Simulation summary

formula  theory  remark  result
C2/c BiO₂(100)/R-3c Ga₂O₃(01-12) junction  r2SCAN+rVV10  -  interfacial work of separation 0.770 J/m^2; shortest film–substrate distance 2.04 Å; potential step due to the interface dipole -1.65 eV
P6₃/mmc WSe₂(0001)/P-3m1 Ba₅Ta₄O₁₅(0001) junction  r2SCAN+rVV10  -  interfacial work of separation 0.382 J/m^2; shortest film–substrate distance 3.45 Å; potential step due to the interface dipole 0.364 eV
F-43m ZnS(110)/Fd-3m Lu₂Sn₂O₇(110) junction  r2SCAN+rVV10  -  interfacial work of separation 0.903 J/m^2; shortest film–substrate distance 2.00 Å; potential step due to the interface dipole 1.10 eV
Fm-3m ZrC(100)/I4/mmm Pa(110) junction  r2SCAN+rVV10  -  interfacial work of separation 2.44 J/m^2; shortest film–substrate distance 2.55 Å; contact potential difference Φ(film) − Φ(substrate) 0.361 eV
I-42d ZnSnP₂(110)/F-43m ZnSe(110) junction  r2SCAN+rVV10  -  interfacial work of separation 1.44 J/m^2; shortest film–substrate distance 2.31 Å; potential step due to the interface dipole -0.0199 eV
Fd-3m Si(110) on P213 OsSi(110)  r2SCAN+rVV10  -  interfacial work of separation 3.12 J/m^2; shortest film–substrate distance 2.27 Å; potential step due to the interface dipole -0.453 eV
P6₃mc PbI₂(0001) [4H polytype]/P4/mmm K₂PdCl₄(100) junction, fit 2  r2SCAN+rVV10  -  interfacial work of separation 0.134 J/m^2; shortest film–substrate distance 3.48 Å; potential step due to the interface dipole 0.516 eV
P42/mnm IrO2(100) on Fm-3m CdF2(110)  r2SCAN+rVV10  this method failed a lab check: work of separation  interfacial work of separation 1.33 J/m^2
Fm-3m TiN(100)/Fm-3m RbF(100) junction  r2SCAN+rVV10  this method failed a lab check: work of separation  interfacial work of separation 0.362 J/m^2
P4₂/mnm IrO₂(100)/Pm-3n Nb₃Au(110) junction  r2SCAN+rVV10  -  interfacial work of separation 5.87 J/m^2; shortest film–substrate distance 1.96 Å; contact potential difference Φ(film) − Φ(substrate) 1.60 eV
Fm-3m NaCl(100) on Amm2 KNbO3(100)  r2SCAN+rVV10  -  interfacial work of separation 0.301 J/m^2; shortest film–substrate distance 2.44 Å; potential step due to the interface dipole 1.28 eV
Ama2 Sr₂SnS₄(010)/R-3 MgTiO₃(10-14) junction  r2SCAN+rVV10  -  interfacial work of separation 0.750 J/m^2; shortest film–substrate distance 2.37 Å; potential step due to the interface dipole -0.482 eV
Pnna GeAsSe(001)/P4₃2₁2 ZnP₂(001) junction  r2SCAN+rVV10  -  interfacial work of separation 0.356 J/m^2; shortest film–substrate distance 3.15 Å; potential step due to the interface dipole -0.0515 eV
Fm-3m TaC(100)/F-43m BeSe(110) junction, fit 2  r2SCAN+rVV10  this method failed a lab check: work of separation  interfacial work of separation 0.450 J/m^2
P-6m2 ZrTe(10-10)/F-43m ZnS(110) junction, fit 2  r2SCAN+rVV10  this method failed a lab check: work of separation  interfacial work of separation 0.362 J/m^2
R-3c PrAlO₃(0001)/Pmc2₁ AlGaN₂(010) [wurtzite (10-10)] junction  r2SCAN+rVV10  -  interfacial work of separation 1.71 J/m^2; shortest film–substrate distance 1.87 Å; potential step due to the interface dipole -1.01 eV